Simulation summary

| Crystal | Theory | Remark | Energy barrier for the surface reaction from the adsorbed initial state [eV] | TS energy vs. gas-phase reactant [eV] |
|---|---|---|---|---|
| surface decomposition of SiH4* to SiH3* + H* on the Si termination of Mo3Si(110) | rev-vdW-DF2 | this method missed its lab check | 0.20 | -1.19 |